Calculated properties

formula & theory & remark & log10 of the forward rate coefficient in s⁻¹ at 200 °C & log10 of the forward rate coefficient in s⁻¹ at 300 °C & log10 of the forward rate coefficient in s⁻¹ at 400 °C \\
\hline
cleavage of CH2C* into CHC* and H* on the Al/Cu-terminated (101) surface of θ-phase CuAl2 & harmonic transition-state theory on optB88-vdW//rev-vdW-DF2 & the same calculation in rev-vdW-DF2 missed its lab check on barriers; the surface itself rearranges & 2.0 & 3.9 & 5.3 \\